Calculations on O-site As in rutile iridium dioxide (1 in 16) with LDA (remark: doubtful: it includes the strain energy of another functional's geometry) yield a substitution energy of 5.07 eV.